First-principles data

Formula & Symmetry & System & Functional & Formation energy [eV/atom] \\
\hline
NbMnP & Pnma & no spin & PBE & -0.8 \\